At the PBEsol on HSE06 geometries level, N on the O site in bixbyite Y₂O₃ (charge +3, spin 1, about C1 symmetry, nucleus: Y with 5 O at 2.12 to 2.28 Å and 1 N at 2.68 Å, 2.68 Å from the atom with the most spin) (remark: this charge is never the stable one; the isotropic part lacks core polarization) shows a ⁸⁹Y Fermi contact coupling a_iso of -1.69 MHz and an Y-89 axial HFCC b (A∥ = a_iso + 2b) of -1.20 MHz.